First-principles data

Al$_{2}$Te$_{2}$ClI (No. 1)
functional: GW (G0W0 from r²SCAN)
theoretical band gap: 3.70 eV

Zr$_{6}$AlO (No. 148)
functional: SevenNet-0 (machine-learned potential)
lowest optical phonon at the zone centre (negative if imaginary): -144.8 cm⁻¹